Calculated properties

LaIrP [I41md], (110) surface, 7.3 Å film | PBEsol | average DOS within approximately ±0.2 eV of the Fermi level: 0.491 states/eV per atom
Heusler Co₂MnGa, (110) surface plane, slab thickness = 6.1 Å | PBE | magnetic moment per atom: 1.22 μB per atom
trigonal Si₂CGe [#156], Liᵢ (q = 0) defect, cell size N_atoms = 32 | PBEsol+D3 | average DOS within approximately ±0.4 eV of the Fermi level: 0.193 states/eV per atom
tetragonal CdO [#136], Oᵢ (q = 0) defect, cell size N_atoms = 32 | r2SCAN+D3(BJ)-ATM | calculated maximum gap around the Fermi energy: 0.373 eV | calculated HOMO-LUMO energy gap ΔEHL: 0.373 eV; vs lab value: undoped CdO (phase not stated): band gap 0.84 eV (low-temperature data where available)
rhombohedral Al₄C₃ [#166], (112̄0) surface plane, slab thickness = 8.3 Å | LAK | E_vac − E_CBM: 3.62 eV
AlN, (101̄0) surface plane, slab thickness = 10.8 Å | PBEsol+D3(BJ) | calculated min. direct gap: 2.743 eV; vs lab value: bulk AlN (2H, P63mc): band gap 6.2 eV (300 K)
SnPtSe4 [P2/m], sheet, 2 layers | PBE+D3(BJ) | calculated VBM–CBM gap: 0.66 eV
Zr3Ni3Sb4 [I-43d], Sn substituting for Sb, 6.25% Sn | r²SCAN | a-axis lattice constant: 9.097 Å | average distance from the dopant site to its 3 nearest neighbors: 2.548 Å | ΔV_atom/V_atom: 0.115 %
rhombohedral HfSiC₂ [#160], (112̄0) surface plane, slab thickness = 9.9 Å | PBE | ionization potential: 3.71 eV
β-quartz GeO2 [P6222] | PBEsol | ρ: 3.522 g/cm³ | ⟨dNN⟩: 1.738 Å | a-axis lattice constant: 5.382 Å | lattice parameter c: 5.899 Å | mean separation ⟨d⟩ between germanium and its 4 closest neighbors: 1.738 Å; vs lab value: GeO2 (phase not stated): density 4.228 g/cm³ (given as specific gravity)
PdTe2 [Pa-3], neutral Te vacancy, 24-atom cell, Te-rich | PET-OMat-S (machine-learned potential) (remark: doubtful: it includes the strain energy of another functional's geometry) | E_form: 0.76 eV
tetragonal ZrBrCl [#129], (100) surface plane, slab thickness = 7.0 Å | PET-MAD-S 1.6 (machine-learned potential) | surface energy: 0.02 J/m2
trigonal TaTi₃N₄ [#164], Ta_Ti (q = 0) defect (site 2 of 2), cell size N_atoms = 32 | PBE | average outward displacement of the defect's nearest neighbors: 0.024 Å | maximum host-atom displacement Δr_max: 0.050 Å
4H-Ag, (0001) surface plane, slab thickness = 12.1 Å | SCC-DFTB (tight binding) | surface energy: 1.07 J/m2; vs lab value: Ag (Fm-3m): mean surface energy 1.13 J/m² (solid-vapor interface)
orthorhombic Al₂Se₂ClBr [#25], V_Al (q = 0) defect (next to 2 Cl and 4 Se), biaxial ε∥ = -1.2%, (001) plane in the ordered lattice's basis, cell size 24 atoms, μi at pure-element values | r2SCAN+D3(BJ) (remark: doubtful: it includes the strain energy of another functional's geometry) | E_form: 3.82 eV
monoclinic Al₄AsSb₃ [#8], (010) surface plane, slab thickness = 4.3 Å | TPSS | ionization potential: 5.28 eV